* Ta$_{3}$Pt$_{4}$ (space group I4/mmm, no. 139): DFT (r2SCAN) states at the Fermi level per eV per atom of its element (Ta 5d) 0.52, states at the Fermi level per eV per atom of its element (Pt 5d) 0.16
* KCN (space group Cc, no. 9): r2SCAN shifted to the HSE06 gap refractive index at 589 nm (along a) 1.42, refractive index at 589 nm (perpendicular to the ab plane) 1.51, refractive index at 589 nm (along b) 1.51 [measured: KCN (cubic, Fm-3m): refractive index = 1.41 (at 589 nm)]
* K$_{3}$CmSi$_{2}$O$_{7}$ (space group P6$_{3}$/mmc, no. 194): DFT (r2SCAN) hole mass (in the ab plane) 7.3 m_e, hole mass (along c) 5.2 m_e
* SrPd2Al2 (space group P4/nmm): DFT (r2SCAN) absorption of a small sphere in water (400 to 700 nm) 37 μm²/μm³, absorption of a small sphere in water (700 to 1350 nm) 3.6 μm²/μm³